First-principles data

When Pd7Cu (space group Fm-3m) is calculated with GFN1-xTB (tight binding) (remark: without LO-TO splitting), the maximum zone-center phonon frequency (no LO-TO splitting) is 202 cm-1.
When WPSe5 (space group C2/c) is calculated with PET-MAD-S 1.6 (machine-learned potential) (remark: without LO-TO splitting), the maximum zone-center phonon frequency (no LO-TO splitting) is 396 cm-1.
When Ta3PdIr2 (space group P4/mmm) is calculated with HSE06 hybrid DFT (remark: without LO-TO splitting), the maximum zone-center phonon frequency (no LO-TO splitting) is 184 cm-1.
We ran PET-OMAD-S (machine-learned potential) on AuBiAs (space group P213) (remark: without LO-TO splitting) and found that its maximum zone-center phonon frequency (no LO-TO splitting) is 179 cm-1.
When C48H20Cl4 (space group P-1) (at 2 GPa) is calculated with HSE06+D3(BJ) (remark: doubtful: the cell isn't fully relaxed; without LO-TO splitting), the maximum zone-center phonon frequency (no LO-TO splitting) is 3322 cm-1.
When BaZrTi2O7 (space group C2) is calculated with rigid-ion Morse (force field) (remark: without LO-TO splitting), the maximum zone-center phonon frequency (no LO-TO splitting) is 883 cm-1.
When ordered Mg0.4Hg0.6Se (space group I-4m2) is calculated with DFT (PBEsol) (remark: without LO-TO splitting), the maximum zone-center phonon frequency (no LO-TO splitting) is 298 cm-1.
When Sn5Si3 (space group P-4m2) is calculated with WC (remark: without LO-TO splitting), the maximum zone-center phonon frequency (no LO-TO splitting) is 381 cm-1.
We ran rigid-ion Morse (force field) on Ba2ZrSnO6 (space group P4/mmm) (remark: without LO-TO splitting) and found that its maximum zone-center phonon frequency (no LO-TO splitting) is 846 cm-1.
When NiO2F (space group C2221) is calculated with HSE06 hybrid DFT (remark: without LO-TO splitting), the maximum zone-center phonon frequency (no LO-TO splitting) is 1180 cm-1.
We ran MACE-MPA-0 (machine-learned potential) on Ba2CdSeO6 (space group Fm-3m) (remark: without LO-TO splitting) and found that its maximum zone-center phonon frequency (no LO-TO splitting) is 610 cm-1.
We ran PET-OMat-S (machine-learned potential) on Au7Pt (space group I4/mmm) (remark: without LO-TO splitting) and found that its maximum zone-center phonon frequency (no LO-TO splitting) is 145 cm-1.
When Li2LaYS4 (space group I-4m2) is calculated with MACE-MPA-0 (machine-learned potential) (remark: without LO-TO splitting), the maximum zone-center phonon frequency (no LO-TO splitting) is 267 cm-1.
We ran DFT (PBEsol) on Ru2CoSi (space group F-43m) (remark: without LO-TO splitting) and found that its maximum zone-center phonon frequency (no LO-TO splitting) is 253 cm-1.
When C7H3F2Sb (space group P21/m) is calculated with rVV10 (remark: without LO-TO splitting), the maximum zone-center phonon frequency (no LO-TO splitting) is 3170 cm-1.
When SrNi2O6 (space group P-31m) is calculated with PET-OMat-S (machine-learned potential) (remark: without LO-TO splitting), the maximum zone-center phonon frequency (no LO-TO splitting) is 593 cm-1.